When LaGa2 (P6/mmm) (-2% uniaxial strain along [1-100]) is calculated with MS2, the density of states N(E) averaged over approximately EF ± 0.2 eV is 0.544 states/eV per atom, the average band velocity magnitude at EF is 4.792 10⁵ m/s, the energy difference ΔE with respect to the unstrained lattice is 4.700 meV/atom and the uniaxial stress (tension positive) is -3.068 GPa.
When SrPdCuZn (R3m) (on the lattice of SrNiCuZn) is calculated with hybrid DFT (HSE06), the density of states N(E) averaged over approximately EF ± 0.2 eV is 0.338 states/eV per atom and the average band velocity magnitude at EF is 7.535 10⁵ m/s.
We ran WC on monoclinic Ga₅N₂Sb₃ (Cm) and found that its density of states N(E) averaged over approximately EF ± 0.2 eV is 0.100 states/eV per atom.
When ZrTiIr6 (Fm-3m) (-1.6% uniaxial strain along [001]) is calculated with DFT (r2SCAN), the density of states N(E) averaged over approximately EF ± 0.2 eV is 0.688 states/eV per atom, the energy difference ΔE with respect to the unstrained lattice is 3.672 meV/atom and the uniaxial stress (tension positive) is -4.882 GPa.
We ran DFT (LDA) on tetragonal Pt₄CoAl₅ (P4/mmm) (shear strain of +4.5% between the [001] and [100] directions) and found that its density of states N(E) averaged over approximately EF ± 0.2 eV is 0.428 states/eV per atom.
We ran vdW-DF3-opt1 on cubic In₇Te (Fm3̄m) (remark: doubtful: the k-mesh, or the interpolation on it, may be too coarse) and found that its density of states N(E) averaged over approximately EF ± 0.2 eV is 0.377 states/eV per atom.
We ran AM05 on tetragonal BaLa₂O₂ (I4/mmm) (remark: doubtful: it relaxed to a cell whose proportions differ from the given one's by over 8%) and found that its density of states N(E) averaged over approximately EF ± 0.2 eV is 1.176 states/eV per atom.
We ran DFT (LDA) on TiAl3-type TaPd₃ and found that its density of states N(E) averaged over approximately EF ± 0.2 eV is 0.374 states/eV per atom and its average band velocity magnitude at EF is 5.202 10⁵ m/s.
When hexagonal HfTe₂ (P6₃mc) (-1.6% (0001) biaxial strain) is calculated with mBEEF, the density of states N(E) averaged over approximately EF ± 0.2 eV is 0.252 states/eV per atom.
We ran r²SCAN+SOC on cubic FeIr₃ (Pm3̄m) (remark: not the ground state; doubtful) and found that its density of states N(E) averaged over approximately EF ± 0.2 eV is 1.085 states/eV per atom.
When tetragonal FeAuPdMn (I4̄m2) is calculated with OFR2, the density of states N(E) averaged over approximately EF ± 0.2 eV is 0.597 states/eV per atom, the average band velocity magnitude at EF is 3.445 10⁵ m/s, the spin polarisation near the Fermi level is 35.41 % and the largest on-site spin moment is 3.743 μ_B.
We ran MN15-L on Cu3AsSSe3 (Cm) and found that its density of states N(E) averaged over approximately EF ± 0.2 eV is 0.162 states/eV per atom.